Crystal  System  Method  Remark  Transition level above valence band of orthorhombic HfO2 (+3/+2) [eV]  Transition level above valence band of orthorhombic HfO2 (+2/+1) [eV]  Transition level above valence band of orthorhombic HfO2 (+1/0) [eV]
(V_O + H) near the interface of amorphous SiO$_{2}$ with overlying orthorhombic HfO$_{2}$(100)  in o-HfO$_{2}$, 0.3 Å away from interface 1  TASK  one site in one model; a metastable level in HSE06; the passivant doesn't stay bonded at the defect; its depth differs with its charge; the same calculation in HSE06 missed its lab check  4.76  0.92  4.95